Simulation summary

Sc2PBr (P4/mmm), at 8 GPa by PET-MAD-S 1.6 (machine-learned potential) → lowest optical phonon at the zone centre (negative if imaginary) 87.10 cm⁻¹
fluorite-type cobalt disilicide (Fm3̄m, cubic), -3% [111] uniaxial strain by GFN1-xTB (tight binding) → lowest optical phonon at the zone centre (negative if imaginary) 315.9 cm⁻¹
Cs2FI (R-3m), at 4.5 GPa by DFT (PBE) → lowest optical phonon at the zone centre (negative if imaginary) 61.67 cm⁻¹, mean electronic relative permittivity 3.126
GaAlP₂ (gallium aluminum phosphide) (P4̄m2, tetragonal) by DFT (PBE) → lowest optical phonon at the zone centre (negative if imaginary) 122.8 cm⁻¹, mean electronic relative permittivity 9.344
CN₄Ti₃V₂ (R3̄m, rhombohedral) by MACE-MPA-0 (machine-learned potential) → lowest optical phonon at the zone centre (negative if imaginary) 96.25 cm⁻¹
KF (Fm-3m), +1% uniaxial strain along [001] by PBE+D3(BJ) → lowest optical phonon at the zone centre (negative if imaginary) 167.7 cm⁻¹, mean electronic relative permittivity 1.980, long-wavelength refractive index (mean over directions) 1.407, birefringence (extraordinary less ordinary index) 0.000; vs measured: unstrained KF (Fm-3m): electronic permittivity = 1.85, refractive index = 1.357 (n infinity, electronic limit, no wavelength)
CuPt-ordered AlAs₂Ga, uniaxial [0001] strain of +1.5%, laterally clamped by PET-OMat-S+D3(BJ) (machine-learned potential) → lowest optical phonon at the zone centre (negative if imaginary) 62.58 cm⁻¹
GeO₄Si (Cmmm, orthorhombic), +2% [100] uniaxial strain by DFT (PBEsol) → lowest optical phonon at the zone centre (negative if imaginary) 187.4 cm⁻¹, mean electronic relative permittivity 3.906